Calculated properties

In-Zn-O in the amorphous phase (In:Zn at. ratio 2:1), Zn atom (bonded to 4 O; 3.89 Å from the defect) at an O vacancy holding one H (charge -1; as H on metal; the missing O was bonded to 3 In; nearest metals In at 1.9 Å, In at 2.0 Å, In at 2.7 Å, Zn at 3.0 Å and Zn at 3.1 Å) by LAK on r2SCAN geometries (remark: such values missed their lab check; a learned potential made the glass; it may ionize in a larger cell; metals trap two of the electrons, and in HSE06 such forms are almost never as stable as charge +1) -> ⁶⁷Zn quadrupole coupling C_Q (eQV_zz/h) -30.1 MHz
OH⁻-induced Si–Si cleavage of SiH(SiH3)2-SiH3 in water (cluster model for Si), 3 additional explicit water molecules, 1 M etchant, associative mechanism by DLPNO-CCSD(T)/CBS//B3LYP-D4 plus ωB97M-V/SMD solvation (remark: this method missed its lab check) -> largest free energy barrier at 25 °C measured from the reactants or any preceding minimum 63.8 kJ mol⁻¹, decadic logarithm of the Eyring–Polanyi rate per bond in s⁻¹ at 25 °C with etchant at 1 mol dm⁻³ 1.6
H_i near the a-HfO2/a-In3GaZn2O8 interface, site in a-In3GaZn2O8 at 6.3 Å from interface no. 1, bound to 1 O in the +1 state and to 2 In in the -1 state, Fermi energy at the a-In3GaZn2O8 valence band edge, vs. H2 molecules by HSE06 hybrid DFT (remark: one site in one model; its depth differs with its charge; not checked against measurements) -> E_f (q = +1) -2.86 eV
hydroxylated α-cristobalite SiO2(101) (4.9 OH/nm², single silanols), etch step (*NH)Si(CH3)3 + HF(g) → *NH2 + SiF(CH3)3(g) (HF breaking the last Si-N back bond), 1.63 nm² slab model by HSE06-D3(BJ)//r2SCAN+rVV10 with a CCSD(T) cluster correction (remark: not checked against measurements; a proton is already shared or passed in the adsorbed state) -> reactant adsorption energy (negative if bound) -0.60 eV
zincblende BN, C-O pair (CN–ON), charge +1, spin 1/2, about C1 symmetry, nucleus: N with 4 B at 1.56 to 1.59 Å, 2.5 Å from the atom with the most spin by r2SCAN on HSE06 geometries -> CQ(¹⁴N) 0.43 MHz, Voronoi atomic spin population ρ 0.063 electrons
cubic In2O3, Mg-Mg pair (MgIn–MgIn), charge -1, spin 1/2, on the In site with 6 O at a mean 2.18 Å and the In site with 6 O at a mean 2.19 Å, about C1 symmetry, nucleus: Mg with 6 O at 2.10 to 2.18 Å, part of the defect, 2.1 Å from the atom with the most spin by HSE06 hybrid DFT (remark: this charge is never the stable one; the isotropic part lacks core polarization) -> smallest-magnitude principal value of the ²⁵Mg hyperfine tensor 2.93 MHz, ²⁵Mg principal hyperfine coupling constant of intermediate magnitude 3.68 MHz, magnesium-25 hyperfine interaction along the principal axis of strongest coupling 3.71 MHz
monoclinic HfO2 [P21/c], La on Hf's site next to interstitial Cu, charge -1, spin 1/2, about C1 symmetry, nucleus: La with 7 O at 2.24 to 2.46 Å, part of the defect, 3.05 Å from the atom with the most spin by HSE06 hybrid DFT (remark: this charge is never the stable one) -> Voronoi atomic spin population ρ 0.000 electrons, Nd↑ − Nd↓ in the atom's PAW sphere -0.001 electrons
amorphous Ga-Zn oxide (Ga:Zn = 1:1), Zn atom (bonded to 4 O; 3.85 Å from the defect) at interstitial H (charge -1; as a hydroxyl; nearest metals Zn at 2.4 Å, Ga at 2.4 Å, Zn at 2.4 Å, Zn at 2.6 Å and Ga at 3.2 Å) by r2SCAN meta-GGA (remark: not checked against measurements; a learned potential made the glass; metals trap two of the electrons; includes a lasting rearrangement of the glass; without the cell's charged background, about 0.2 eV higher per unit of positive charge; with the core hole its sign may differ) -> ΔEB(Zn 1s, initial state) with respect to the pristine-film Zn average -0.05 eV, initial-state ΔBE(Zn 1s) vs. the same atom without the defect 0.18 eV
amorphous Ga-Zn oxide (Ga:Zn = 1:2), O atom (bonded to 1 Ga and 3 Zn; 2.90 Å from the defect) at interstitial H (charge -1; as a hydroxyl; nearest metals Zn at 2.4 Å, Zn at 2.4 Å, Ga at 2.5 Å, Zn at 2.9 Å and Zn at 3.1 Å) by HSE06 on r2SCAN geometries (remark: such values missed their lab check; a learned potential made the glass; metals trap two of the electrons, and in HSE06 such forms are almost never as stable as charge +1; includes a lasting rearrangement of the glass; the sign means little, as η is near 1) -> nuclear quadrupole coupling constant C_Q of ¹⁷O -3.21 MHz
m-ZrO2(010) with TiN(001) top and bottom electrodes and 5.5 additional O atoms per nm², O atom (bonded to 3 Zr at 2.02 to 2.12 Å; 3.5 Å from the defect's centre; 4.2 Å into the monoclinic ZrO2(010) from the electrode's outer plane) at interstitial F (2.1 Å into the monoclinic ZrO2(010) from the electrode's outer plane) in a stack by LAK ΔSCF on r2SCAN geometries (remark: atoms' shifts narrowly missed their lab check; one small model of the interface; includes a wider rearrangement of the stack; the shift's zero is unsure by a few tenths of an eV) -> binding-energy shift of the O 1s photoelectron line from its mean position in defect-free m-ZrO2(010) at 3–5.5 Å from the metal -0.17 eV
gaseous SiCl4, name: silicon tetrachloride by G0W0@ωB97X-D3(BJ)//ωB97X-D3(BJ) (remark: not checked against measurements) -> EB of occupied level 6 (numbered from the HOMO, degenerate levels grouped) 25.9 eV, EB of occupied level 7 (numbered from the HOMO, degenerate levels grouped) 27.2 eV
SiI2CH2CHCH2 on the Co/Si-terminated (110) surface of CoSi2 by rev-vdW-DF2 (remark: this method missed its lab check; some starts fell apart, so it may be short-lived) -> formation energy relative to CH4(g), SiH4(g), HI(g) and H2(g) -1.03 eV
SiF-Si bond at a vertex of a ten-atom silicon cage with H caps, as on Si(111), under oxidation by HO2⁻ in water, 1 M etchant, +3 explicit H2O, multi-step oxidation by ωB97M-V/SMD//B3LYP-D4 (remark: this method missed its lab check) -> activation free energy at 25 °C (largest rise from the reactants or any earlier minimum, on or off the pathway) 52.0 kJ mol⁻¹, decadic logarithm of the Eyring–Polanyi rate per bond in s⁻¹ at 25 °C with etchant at 1 mol dm⁻³ 3.7, Eyring log(k2/M⁻¹ s⁻¹) per bond at 25 °C and infinite dilution 6.4
reaction Pt(acac)2(g) + 2 Al(CH3)3(g) → Pt(s) + 2 Al(acac)(CH3)2(g) + 1/2 C2H4(g) + CH4(g), acac: acetylacetonate by RPBE//rev-vdW-DF2 (remark: this method missed its lab check, putting depositions too far uphill) -> reaction energy (electronic) -5.18 eV, reaction Gibbs energy at 200 °C with all gaseous species at partial pressures of 1 bar -5.20 eV, reaction Gibbs energy at 300 °C with all gaseous species at partial pressures of 1 bar -5.21 eV, reaction Gibbs energy at 400 °C with all gaseous species at partial pressures of 1 bar -5.22 eV
AlAs8Ga7 [F-43m], Rh-on-Al substitution (RhAl), alloy with ordered site occupancies by r2SCAN meta-GGA (remark: the spin is unsure) -> number of unpaired electrons (q = +2) 0.0, number of unpaired electrons (q = -2) 2, Rh local moment for q = -2 (PAW sphere) 0.97 μB
elementary step AlH(CH3)2* → Al(CH3)2* + H* on the Al/Sc-terminated Al3Sc(111) surface precovered by 2.5 Me-amd nm⁻², 2.03 nm² cell, Me-amd: N,N'-dimethylacetamidinate by rev-vdW-DF2 -> Al-H bond length in the transition state (breaking bond) 2.11 Å, magnitude of the TS imaginary frequency with the slab atoms held fixed 398 cm-1, Bader charge on the adsorbate in the transition state (net) -0.89 e, ZPVE correction to the forward barrier height -0.05 eV